Calculated properties

[DFT-r2SCAN] indium phosphide, Cd_In–Si_In center, charge 0, Cs symmetry, atom: the defect's Si, with 4 P as neighbours (remark: further local modes may be missing): largest principal self-force constant with all other atoms frozen = 12.8 eV/Å², self-force constant along the middle principal axis with the rest of the lattice frozen = 11.6 eV/Å², on-site IFC (softest axis, other atoms fixed) = 11.4 eV/Å²